Simulation summary

| compound | symmetry | theory | result |
|---|---|---|---|
| VCu2 | Immm | r2SCAN | shear sound speed (polycrystalline) 2.459 km s⁻¹; Debye temperature (elastic) 361.1 K |
| SrAgSi | P6_3/mmc | r2SCAN+SOC | N(E) within ~0.2 eV of EF 0.799 states/eV per atom |